First-principles data

crystal & symmetry & theory & result \\
\hline
monoclinic Al1 B1 Cs2 Se4 & C2 & r2SCAN with spin–orbit coupling & valence-band spin splitting Δv 6 meV; conduction-electron spin splitting 7 meV \\
orthorhombic P1 Pd1 Rh1 & Pnma & r²SCAN & average interband ε₂ between 800 and 2500 nm 30 \\